DFT (r2SCAN) predicts that an O atom (bonded to 3 In; 2.86 Å from the defect) at an O vacancy holding one H (charge +1; as H on metal; the missing O was bonded to 1 In and 2 Ga; nearest metals In at 1.6 Å, Ga at 1.9 Å, Ga at 3.2 Å, In at 3.2 Å and Ga at 3.3 Å) in amorphous ternary oxide containing indium and gallium in a mole ratio of 2 to 1 (remark: not checked against measurements; a learned potential made the glass; includes a lasting rearrangement of the glass; without the cell's charged background, about 0.2 eV higher per unit of positive charge; with the core hole its sign may differ) has an O 1s binding energy shift in the initial-state approximation, relative to the O mean in the pristine film of -0.48 eV and a change in the atom's initial-state O 1s binding energy on introducing the defect of -0.24 eV.

DFT (r2SCAN) gives an O atom (bonded to 4 In; 2.94 Å from the defect) at an O vacancy (charge +2; the missing O was bonded to 4 In; nearest metals In at 2.5 Å, In at 2.6 Å, In at 2.7 Å, In at 2.8 Å and Ga at 2.9 Å) in amorphous ternary oxide containing indium and gallium in a mole ratio of 3 to 1 (remark: not checked against measurements; a learned potential made the glass; without the cell's charged background, about 0.2 eV higher per unit of positive charge; with the core hole its sign may differ) an O 1s binding energy shift in the initial-state approximation, relative to the O mean in the pristine film of 0.29 eV and a change in the atom's initial-state O 1s binding energy on introducing the defect of 0.16 eV.

DFT (r2SCAN) gives an O atom (bonded to 3 Ga; 3.93 Å from the defect) at interstitial H (charge +1; as a hydroxyl; nearest metals Ga at 2.4 Å, Ga at 2.4 Å, Ga at 2.6 Å, Ga at 2.7 Å and Ga at 3.4 Å) in Ga2O3 in the amorphous state (remark: not checked against measurements; a learned potential made the glass; without the cell's charged background, about 0.2 eV higher per unit of positive charge; with the core hole its sign may differ) an O 1s binding energy shift in the initial-state approximation, relative to the O mean in the pristine film of -0.60 eV and a change in the atom's initial-state O 1s binding energy on introducing the defect of 0.17 eV.

DFT (r2SCAN) predicts that an O atom (bonded to 1 In, 2 Ga and 1 Zn; 3.69 Å from the defect) at an O vacancy with one H 2.4 Å away (charge -1; as H on metal; the missing O was bonded to 1 Ga and 2 Zn; the metals nearest to the vacant site are Zn at 1.5 Å, Ga at 1.6 Å, Zn at 1.6 Å, Zn at 3.5 Å and Ga at 3.6 Å) in InGaZnO4 (amorphous, low density, 5.24 g/cm³) (remark: not checked against measurements; a learned potential made the glass; metals trap two of the electrons, and in HSE06 such forms are almost never as stable as charge +1; without the cell's charged background, about 0.2 eV higher per unit of positive charge; with the core hole its sign may differ) has an O 1s binding energy shift in the initial-state approximation, relative to the O mean in the pristine film of -0.21 eV and a change in the atom's initial-state O 1s binding energy on introducing the defect of -0.06 eV.

DFT (r2SCAN) predicts that an O atom (bonded to 4 Zn; 3.94 Å from the defect) at an O vacancy holding one H (charge +1; as H on metal; the missing O was bonded to 1 Ga and 3 Zn; nearest metals Zn at 1.9 Å, Ga at 2.0 Å, Zn at 2.0 Å, Zn at 2.4 Å and Zn at 3.1 Å) in amorphous ternary oxide containing gallium and zinc in a mole ratio of 1 to 5 (remark: not checked against measurements; a learned potential made the glass; without the cell's charged background, about 0.2 eV higher per unit of positive charge; with the core hole its sign may differ) has an O 1s binding energy shift in the initial-state approximation, relative to the O mean in the pristine film of -0.07 eV and a change in the atom's initial-state O 1s binding energy on introducing the defect of 0.00 eV.

DFT (r2SCAN) gives an O atom (bonded to 2 Ga and 1 Zn; to 2 Ga and 2 Zn without the defect; 2.38 Å from the defect) at interstitial H (charge +1; as a hydroxyl; nearest metals Zn at 2.3 Å, Ga at 2.3 Å, Zn at 2.4 Å, Ga at 2.6 Å and Ga at 2.6 Å) in amorphous Ga-Zn oxide (Ga:Zn = 1:1) (remark: not checked against measurements; a learned potential made the glass; without the cell's charged background, about 0.2 eV higher per unit of positive charge; with the core hole its sign may differ) an O 1s binding energy shift in the initial-state approximation, relative to the O mean in the pristine film of -0.67 eV and a change in the atom's initial-state O 1s binding energy on introducing the defect of -0.32 eV.

DFT (r2SCAN) predicts that an O atom (bonded to 1 Ga and 3 Zn; 3.03 Å from the defect) at an O vacancy (charge 0; the missing O was bonded to 2 Ga and 2 Zn; nearest metals Zn at 1.6 Å, Zn at 1.6 Å, Ga at 1.9 Å, Ga at 2.5 Å and Ga at 3.5 Å) in amorphous ternary oxide containing gallium and zinc in a mole ratio of 2 to 1 (remark: not checked against measurements; a learned potential made the glass; with the core hole its sign may differ) has an O 1s binding energy shift in the initial-state approximation, relative to the O mean in the pristine film of 0.33 eV and a change in the atom's initial-state O 1s binding energy on introducing the defect of -0.18 eV.

DFT (r2SCAN) predicts that an O atom (bonded to 2 Ga and 1 Zn; 2.96 Å from the defect) at an O vacancy (charge 0; the missing O was bonded to 3 Ga; nearest metals Ga at 1.6 Å, Ga at 1.6 Å, Ga at 2.9 Å, Zn at 3.7 Å and Ga at 3.7 Å) in amorphous ternary oxide containing gallium and zinc in a mole ratio of 5 to 1 (remark: not checked against measurements; a learned potential made the glass; with the core hole its sign may differ) has an O 1s binding energy shift in the initial-state approximation, relative to the O mean in the pristine film of -0.20 eV and a change in the atom's initial-state O 1s binding energy on introducing the defect of 0.29 eV.